r2SCAN+rVV10 gives NbNi [R3̄m] an atomic volume of 13.9 Å³ per atom.
DFT-r2SCAN predicts that SrAuAs [P6₃/mmc] has an atomic volume of 24.8 Å³ per atom.
r2SCAN+rVV10 predicts that P₄S₆ [P2₁/m] has an atomic volume of 23.6 Å³ per atom.
r2SCAN+rVV10 predicts that zinc-blende BeS [F-43m] has an atomic volume of 14.4 Å³ per atom.
r2SCAN+U gives FeTi₅Nb₁₈O₃₆ [P3] an atomic volume of 13.1 Å³ per atom.
DFT-r2SCAN predicts that FeRh3Al4 [P4/mmm] has an atomic volume of 12.9 Å³ per atom.
DFT-r2SCAN predicts that YNb₃O₉ [C2/c] has an atomic volume of 20.6 Å³ per atom.
r2SCAN+rVV10 gives PdGaSn [F4̄3m] an atomic volume of 19.7 Å³ per atom.
DFT-r2SCAN gives PrRh2Si2 [I4/mmm] an atomic volume of 17.2 Å³ per atom.
DFT-r2SCAN predicts that TmCoSi [P4/nmm] has an atomic volume of 16.6 Å³ per atom.
r2SCAN+rVV10 gives ZrBi₂ [Pnnm] an atomic volume of 26.9 Å³ per atom.
DFT-r2SCAN predicts that Ce₃Mn₄Pb₄ [Immm] has an atomic volume of 25.4 Å³ per atom.
HSEsol predicts that Cs₁₆Ag₈Sc₇SbBr₄₈ [Fm3̄m] has an atomic volume of 32.5 Å³ per atom.
DFT-r2SCAN gives SmNi₂Sn₂ [P2₁/m] an atomic volume of 19.4 Å³ per atom.
DFT-r2SCAN gives Ca5Al2Si3O14 [C2/c] an atomic volume of 10.4 Å³ per atom.
DFT-r2SCAN gives SrFe₂AsP [I4mm] an atomic volume of 18.9 Å³ per atom.
DFT-r2SCAN gives Y₂N [P3̄m1] an atomic volume of 21.1 Å³ per atom.
r2SCAN+rVV10 gives SrSc₄Si₅O₁₇ [P2₁/m] an atomic volume of 11.7 Å³ per atom.
r2SCAN+rVV10 predicts that PtSbTe [Pbca] has an atomic volume of 24.2 Å³ per atom.
DFT-r2SCAN predicts that LT-TiPtGe has an atomic volume of 17.5 Å³ per atom.
DFT-r2SCAN predicts that BaNi₂Al₉ [P6/mmm] has an atomic volume of 17.8 Å³ per atom.
DFT-r2SCAN gives ZrTaBe4 [P6/mmm] an atomic volume of 12.5 Å³ per atom.
DFT-r2SCAN gives V₄C₃H [R3̄m] an atomic volume of 8.6 Å³ per atom.
DFT-r2SCAN predicts that W₇Mo₂₄Cr [Fm3̄m] has an atomic volume of 15.6 Å³ per atom.